{"formula": "CsBi2CuS4", "sg": "Cmc21", "xc": "r2SCAN+rVV10", "ΔHf [eV/atom]": -0.7}
{"formula": "CoPtO3", "sg": "#161", "xc": "r2SCAN+U", "ΔHf [eV/atom]": -0.9}
{"formula": "monochlorogermane", "sg": "#36", "xc": "HSE06+D3", "ΔHf [eV/atom]": -0.2}
{"formula": "SmIr", "sg": "#221", "xc": "PBE", "ΔHf [eV/atom]": -0.6}
{"formula": "Tl2Ra2O5", "sg": "#9", "xc": "PBE", "ΔHf [eV/atom]": -1.5}
{"formula": "HfNb4BC4", "sg": "#166", "xc": "r²SCAN", "ΔHf [eV/atom]": -0.7}
{"formula": "InCrO3", "sg": "#62", "xc": "r2SCAN+U", "ΔHf [eV/atom]": -2.1}
{"formula": "Cs3Ta2Te6", "sg": "#21", "xc": "r²SCAN", "ΔHf [eV/atom]": -0.9}